First-principles data

At the HSE06 level, a niobium substitutional on zinc (NbZn) in ordered Mg0.5Zn0.5Se (space group P-4m2, tetragonal) (an ordered alloy) shows a minimum Nb–Se interatomic distance in charge state 0 of 2.61 Å and a Δr(Nb) from the lattice site, q = 0 of 0.11 Å.